First-principles data

Task: estimate the ωB97M(2)//PBE0-D3(BJ) result for the gas-phase reaction AgI → Ag + I.
Answer: bond dissociation enthalpy, ΔH_298 237.4 kJ mol⁻¹

Q: What does ωB97M-V//PBE0-D3(BJ) give for the gas-phase reaction Y(SiH3)Cl2 → YCl2 + SiH3 (remark: not checked against measurements)?
A: The bond dissociation enthalpy, ΔH_298 is 244.1 kJ mol⁻¹, the ΔrG (298 K, 1 bar) is 205 kJ mol⁻¹, the ΔrG (500 K, 1 bar) is 176 kJ mol⁻¹ and the ΔrG (700 K, 1 bar) is 148 kJ mol⁻¹.

Q: What does CCSD(T)//PBE0-D3(BJ) give for the gas-phase reaction Ag(hfac)(PH3) → Ag(hfac) + PH3 (hfac: hexafluoroacetylacetonato) (remark: not checked against measurements)?
A: The bond dissociation enthalpy, ΔH_298 is 121.6 kJ mol⁻¹.

Q: What does r²SCAN-D4//PBE0-D3(BJ) give for the gas-phase reaction Sn(NEtMe)2 → Sn(NEtMe) + NEtMe (remark: not checked against measurements)?
A: The bond dissociation enthalpy, ΔH_298 is 230.0 kJ mol⁻¹.

Task: estimate the ωB97M-V//PBE0-D3(BJ) result for the gas-phase reaction Cu(nacnac)(PF3) → Cu(nacnac) + PF3 (nacnac: N,N'-dimethyl-2,4-pentanediiminato) (remark: this method missed its lab check).
Answer: bond dissociation enthalpy, ΔH_298 114.0 kJ mol⁻¹, ΔrG (298 K, 1 bar) 67 kJ mol⁻¹, ΔrG (500 K, 1 bar) 33 kJ mol⁻¹ and ΔrG (700 K, 1 bar) -1 kJ mol⁻¹

Q: What does ωB97M(2)//PBE0-D3(BJ) give for the gas-phase reaction AsCl2(OtBu) → AsCl2 + OtBu (remark: not checked against measurements)?
A: The bond dissociation enthalpy, ΔH_298 is 312.8 kJ mol⁻¹.

Task: estimate the ωB97M(2)//PBE0-D3(BJ) result for the gas-phase reaction GeH2F2 → GeH2F + F.
Answer: bond dissociation enthalpy, ΔH_298 541.0 kJ mol⁻¹

Task: estimate the PBE0-D3(BJ) result for the gas-phase reaction Zr(MeCp)Et3 → Zr(MeCp)Et2 + Et (remark: not checked against measurements).
Answer: bond dissociation enthalpy, ΔH_298 248.6 kJ mol⁻¹ and entropy of reaction at 298 K and 1 bar 183 J/(mol K)